First-principles data

[PBEsol (partly with r²SCAN force constants) + T-matrix and Boltzmann transport] cubic indium monophosphide in F-43m, no. 216, carbon at an interstitial site, neutral, 2 unpaired electrons (remark: the same calculation in r2SCAN missed its lab check; leaves out scattering by the defect's spin or reorientation): lattice thermal conductivity at 300 K (1e17 defects/cm³) = 50.8 W/(m K), lattice thermal conductivity at 300 K (1e18 defects/cm³) = 47.9 W/(m K), lattice thermal conductivity at 300 K (1e19 defects/cm³) = 35.7 W/(m K), lattice thermal conductivity at 300 K (1e20 defects/cm³) = 19.3 W/(m K), lattice thermal conductivity at 300 K (1e21 defects/cm³) = 8.48 W/(m K)
[r²SCAN+rVV10] Ge(111) terminated with one H per outermost Ge atom, etch step (*Ge)Si(OH)3 + H(g) → *Ge• + SiH(OH)3(g) (H• breaking the last Si-Ge back bond, from the Si side), 1.25 nm² cell: zero-point correction to the reaction energy (from the separated reactants to the separated products) = 0.20 eV
[ωB97M-V/SMD//B3LYP-D4] the aqueous cleavage of the Si-O bond of Si(OSiH3)(OH)F-OSiH3 (a cluster model of SiO2) by H2PO4⁻, 3 further explicit waters, etchant at 1 mol/L, associative path (remark: this method missed its lab check): gas-phase electronic part of the Gibbs energy barrier at 25 °C = 22.1 kJ/mol, continuum solvation part of the Gibbs energy barrier at 25 °C = 20.0 kJ/mol, zero-point part of the Gibbs energy barrier at 25 °C = -6.8 kJ/mol, thermal enthalpy part of the Gibbs energy barrier at 25 °C = -2.7 kJ/mol, entropic (-TΔS) part of the Gibbs energy barrier at 25 °C = 7.2 kJ/mol
[r²SCAN on r²SCAN+rVV10 geometries] bare alpha-Al2O3 (0001), Si atom (bonded to 2 H, and to O and Al of the surface) of intact adsorbed SiH2, coverage 0.73 per nm² (remark: at best metastable, as a reacted form is lower): Bader charge of Si (ground state) = 1.45 e, Bader charge of Si (with the core hole, counting its charge) = 1.12 e, adsorbate's gain of Bader electrons with the core hole (which overstates the charge transfer) = 0.44